{"compound": "Sb4GaNAs4", "space_group": "I-4", "method": "r²SCAN", "calculated density [g/cm3]": 5.842, "mean nearest-neighbor separation [angstrom]": 2.349, "lattice parameter a [angstrom]": 8.242, "lattice parameter c [angstrom]": 7.285, "average distance from the Sb site to the atoms in its nearest-neighbour shell [angstrom]": 2.247}
{"compound": "TiV3O6", "space_group": "#146", "method": "r²SCAN", "calculated density [g/cm3]": 4.840, "mean nearest-neighbor separation [angstrom]": 1.963, "lattice parameter a [angstrom]": 5.013, "lattice parameter c [angstrom]": 14.03, "mean bond length at the V site for 6-fold coordination [angstrom]": 2.038, "mean bond length at the Ti site for 6-fold coordination [angstrom]": 2.004}
{"compound": "CsRbPb2Cl6", "space_group": "Pmn21", "method": "PBEsol", "calculated density [g/cm3]": 4.466, "mean nearest-neighbor separation [angstrom]": 2.931, "lattice parameter a [angstrom]": 4.395, "cell length b [angstrom]": 9.043, "lattice parameter c [angstrom]": 15.82, "average distance from the Cl site to the atoms in its nearest-neighbour shell [angstrom]": 2.896}
{"compound": "Zn2PbO4", "space_group": "#227", "method": "r²SCAN", "calculated density [g/cm3]": 7.844, "mean nearest-neighbor separation [angstrom]": 2.090, "lattice parameter a [angstrom]": 8.797, "mean distance d_avg of the 6 nearest atoms from the Zn site [angstrom]": 2.099}
{"compound": "AgZrRuRh", "space_group": "#216", "method": "r²SCAN", "calculated density [g/cm3]": 10.30, "mean nearest-neighbor separation [angstrom]": 2.764, "lattice parameter a [angstrom]": 6.382, "mean distance d_avg of the 8 nearest atoms from the Ag site [angstrom]": 2.764}
{"compound": "ordered Ga0.5Al0.25In0.25P", "space_group": "#38", "method": "r²SCAN", "calculated density [g/cm3]": 3.885, "mean nearest-neighbor separation [angstrom]": 2.386, "lattice parameter a [angstrom]": 3.935, "cell length b [angstrom]": 7.874, "lattice parameter c [angstrom]": 11.18, "mean distance d_avg of the 4 nearest atoms from the In site [angstrom]": 2.501}
{"compound": "Fr2Li2ZnCuPo4", "space_group": "#21", "method": "r²SCAN", "calculated density [g/cm3]": 6.968, "mean nearest-neighbor separation [angstrom]": 3.034, "lattice parameter a [angstrom]": 6.405, "cell length b [angstrom]": 16.56, "lattice parameter c [angstrom]": 6.404, "mean bond length at the Zn site for 4-fold coordination [angstrom]": 2.821}
{"compound": "TiNbIn2", "space_group": "#123", "method": "r²SCAN", "calculated density [g/cm3]": 8.052, "mean nearest-neighbor separation [angstrom]": 2.941, "lattice parameter a [angstrom]": 4.159, "lattice parameter c [angstrom]": 4.417, "mean distance d_avg of the 12 nearest atoms from the In site [angstrom]": 3.002}